Calculated properties

La5Ir2Zn5, (100)-oriented film, thickness t ≈ 12 Å (ordered-cell indices), Sm substitution at the outermost La sites by PBEsol → net magnetization 0.53 Bohr magnetons per atom
FePt3 (100) (I4/mmm), 3.9 Å thick layer by N12 → net magnetization 1.07 Bohr magnetons per atom
Fe3Co5 (I4/mmm) by AM05 → net magnetization 1.94 Bohr magnetons per atom
VSb3Se8 (R-3m), sheet, 1 layer by HSE06+D3(BJ) → net magnetization 0.17 Bohr magnetons per atom
CaMnCl4 (P2/m), two-dimensional crystal, thickness of 2 layers by r²SCAN → net magnetization 0.83 Bohr magnetons per atom
CrPt4 (I4/m) by vdW-DF2 → net magnetization 0.55 Bohr magnetons per atom
RaMnSbF (100) (P4/nmm), 4.5 Å thick layer by HSE03 (remark: not the ground state) → net magnetization 1.06 Bohr magnetons per atom
CoPd3PtNi4 (Fmm2) by PBEsol → net magnetization 0.69 Bohr magnetons per atom
Mn3Ir (111) (Pm-3m), 4.1 Å thick layer by rev-vdW-DF2 (remark: doubtful: the cells may be in different spin or electronic states, so their differences needn't come from the stated change) → net magnetization 0.00 Bohr magnetons per atom
BaSr3Cu2Si4O14 (Cm) by AM05+U → net magnetization 0.08 Bohr magnetons per atom
CoAg (10-10) (P-3m1), 7.0 Å thick layer by r2SCAN+rVV10 → net magnetization 0.98 Bohr magnetons per atom
lead iron tantalate (Pb2FeTaO6) (I4/m) by r²SCAN (remark: not the ground state) → net magnetization 0.50 Bohr magnetons per atom